DFT results

Crystal	Symmetry	System	Functional	Remark	Atomic volume [A^3/atom]
IrRuZnGa	F-43m	-	PET-OMat-S (machine-learned potential)	-	14.0
Ta3Zr3VBi2	P-62m	-	PET-OMat-S (machine-learned potential)	-	21.1
YAuO2	P6_3/mmc	+1.5% [11-20] uniaxial strain	SCAN	-	16.5
CrNi2S4	P-1	-	PBEsol	not the ground state	14.2
HfSn2SSe5	P3m1	-1.5% uniaxial strain along [1-100]	PET-OMat-S+D3(BJ) (machine-learned potential)	-	24.7
Sr2Co3Sb4	P-4m2	-	PET-OMat-S (machine-learned potential)	-	23.3
Mo6Co	R-3m	at 1.5 GPa	PBEsol	-	14.7
ZnAlPSe	R3m	-	optPBE-vdW	-	22.3
V9MoW	Cm	3 GPa	MACE-MPA-0 (machine-learned potential)	-	13.7
AlB4N5	I-4	-3% [001] uniaxial strain	HSE06	-	6.5
Sc5RuPd4	P4/mmm	-	SevenNet-l3i5 (machine-learned potential)	-	17.9
ScAl3B2N6	P3m1	10 GPa	PET-MAD-S 1.6 (machine-learned potential)	-	9.2